| Compound | Space group | Case | Functional | Surface energy [J/m²] |
|---|---|---|---|---|
| Y5Te | P4/mmm | (110) surface, 8.0 Å film | r²SCAN+D3(BJ) | 1.06 |
| Ag2GaBS4 (100) surface | I-4 | slab thickness = 5.5 Å | PBEsol | 0.52 |